{"formula": "fourth intermediate in the aqueous cleavage of the Si-N bond of SiH2(NH2)-NHSiH3 (a cluster model of hydrogen-rich nitride or polysilazane) by HF with H3O⁺", "case": "3 further explicit waters, etchant at 1 mol/L, its parts already together, associative path; at this point: adduct", "xc": "B3LYP-D4/C-PCM", "Si–N(leaving group) distance [angstrom]": 2.024}
{"formula": "Ruddlesden-Popper Sr4Ti3O10", "case": "(001) film clamped to the lattice of SrVO3, space group Cmce, the ideal Ruddlesden-Popper cell's axes a ≤ b, single domain at 0 K and fixed strain", "xc": "DFT (LDA)", "remark": "the same calculation in r2SCAN+rVV10 missed its lab check", "relative permittivity normal to the film between −1 and +1 MV/cm": 44.8, "out-of-plane ΔP at 1 MV/cm [μC/cm2]": 3.88, "energy-storage density W at 1 MV/cm normal to the film [J/cm³]": 1.93}
{"formula": "OH-terminated amorphous TiO2 (4.1 OH nm⁻²)", "case": "reaction [C5H5N]H* + Ru(EtCp)2 → [C5H5N]Ru(EtCp)* + EtCpH (Ru(EtCp)2 = bis(ethylcyclopentadienyl)ruthenium) at a full inhibitor layer of pyridine (bound by pyridine + H* → C5H6N*; 1.4 per nm²), less one molecule per cell,, 1.46 nm² surface unit cell, gas-phase pressure of 10 Pa", "xc": "transition-state theory on optB88-vdW//r2SCAN+rVV10", "remark": "not checked against measurements; one patch of a glass that a learned potential made; with estimated vibrations", "base-10 logarithm of the unimolecular rate constant from the adsorbed state in s⁻¹ at 250 °C": -5.6}
{"formula": "CCC(ads) → C2(ads) + C(ads) on Si-terminated Mo5Si3(110)", "xc": "harmonic transition-state theory on optB88-vdW//rev-vdW-DF2", "remark": "the same calculation in rev-vdW-DF2 missed its lab check on barriers; the saddle has no imaginary mode on a rigid slab", "log10 k_f(200 °C) in s⁻¹": -6.1, "log10 k_f(300 °C) in s⁻¹": -2.8, "log10 k_f(400 °C) in s⁻¹": -0.5, "log10(k_rev/s⁻¹) at 300 °C, per site at unit coverages": 8.2}
{"formula": "the Σ5 (110)/(7-10)[001] asymmetric tilt grain boundary in rock-salt TiN", "xc": "DFT-r2SCAN", "minimum N–N separation [angstrom]": 2.78, "nearest-neighbor N-Ti distance (shortest) [angstrom]": 1.94, "minimum Ti–Ti separation [angstrom]": 2.76}
{"formula": "O_3≡Si• defect near the SiO2/Si(001) interface (model 2)", "case": "2.6 Å into the amorphous SiO2 from interface 1, total charge 0, reaction: Si-H + H2O → Si-OH + H2", "xc": "r2SCAN + harmonic transition-state theory", "remark": "one path at one site in one model; the products have a lower arrangement; only H's modes are counted; no tunnelling; not checked against measurements", "H/D KIE for the reverse step at 125 °C": 1.5, "H/D KIE for the reverse step at 400 °C": 1.7}
{"formula": "CH3NH* fragmentation step giving CH3* + NH* on an Ir(111) slab", "xc": "rev-vdW-DF2", "transition-state C–N bond length for the bond being broken [angstrom]": 1.95, "TS imaginary mode frequency with a frozen slab (absolute value) [1/cm]": 579, "net Bader charge on the adsorbate in the activated complex [e]": -0.31, "ZPE(TS) − ZPE(reactant state) [eV]": -0.11}
{"formula": "tetragonal P42/nmc HfO2 with V substituting 12.5% of the cation sites and N substituting 6.25% of the anion sites", "case": "unstressed, disorder represented by a single Hf28V4O60N4 quasirandom cell", "xc": "DFT-r2SCAN", "remark": "the same calculation in r2SCAN+rVV10 missed its lab check; the tetragonal cell is distorted, and is tetragonal only on average", "total energy relative to the ferroelectric orthorhombic phase (Pca21) [meV per formula unit]": 9.1}